First-principles data

As7Ga6In (#160), -2.4% biaxial (0001) strain at constant perpendicular cell length
functional: PBEsol
energy relative to the unstrained structure: 15.25 meV per atom
mean in-plane stress σ∥ (positive = tensile): -4.438 GPa

Al2La6NO (#225), ε_biax = -3% in the (110) plane
functional: PBEsol
energy relative to the unstrained structure: 20.70 meV per atom
mean in-plane stress σ∥ (positive = tensile): -4.479 GPa

L10 FeNi (#123), strained +3.38% in shear between [001] and [100]
functional: EAM (force field)
energy relative to the unstrained structure: 12.18 meV per atom
stress in shear: 11.15 GPa

magnesium boron nitride (#123), ε_biax = +1.5% in the (100) plane
functional: PET-MAD-S 1.6 (machine-learned potential)
energy relative to the unstrained structure: 4.700 meV per atom
mean in-plane stress σ∥ (positive = tensile): 4.589 GPa

MgPb5Se3Te3 (#156), -4.5% biaxial (11-20) strain at constant perpendicular cell length
functional: GFN1-xTB (tight binding)
energy relative to the unstrained structure: 71.31 meV per atom
mean in-plane stress σ∥ (positive = tensile): -10.46 GPa

H4K2Ni (#139), strained +1.5% in shear between [001] and [100]
functional: PET-MAD-S 1.6 (machine-learned potential)
energy relative to the unstrained structure: 0.070 meV per atom
stress in shear: 0.111 GPa

Sc3Ni2Cu (P-3m1), -1.6% biaxial strain in the (0001) plane
functional: PET-OMAD-S (machine-learned potential)
energy relative to the unstrained structure: 5.104 meV per atom
mean in-plane stress σ∥ (positive = tensile): -3.321 GPa

As4CdCuGe2 (#82), +2.4% biaxial (001) strain at constant perpendicular cell length
functional: PBEsol
energy relative to the unstrained structure: 11.46 meV per atom
mean in-plane stress σ∥ (positive = tensile): 3.148 GPa

C24H16F4I2N2 (#2), under uniaxial strain of +1.2% in the [010] direction
functional: rVV10
energy relative to the unstrained structure: 0.057 meV per atom
uniaxial stress σ (positive in tension): 0.069 GPa

Co3FeTi12 (#12), ε_biax = -3% in the (001) plane
functional: PET-OMat-S (machine-learned potential)
energy relative to the unstrained structure: 17.82 meV per atom
mean in-plane stress σ∥ (positive = tensile): -6.516 GPa

Ag2Co2Ir3 (#8), +1.6% biaxial (001) strain at constant perpendicular cell length
functional: SevenNet-0 (machine-learned potential)
remark: doubtful: it relaxed to a cell whose proportions differ from the given one's by over 8%
energy relative to the unstrained structure: 8.002 meV per atom
mean in-plane stress σ∥ (positive = tensile): 5.315 GPa

Ga3In2N5 (#160), [11-20] axis strained by +1%, remaining dimensions unchanged
functional: GFN1-xTB (tight binding)
energy relative to the unstrained structure: 0.646 meV per atom
uniaxial stress σ (positive in tension): 1.424 GPa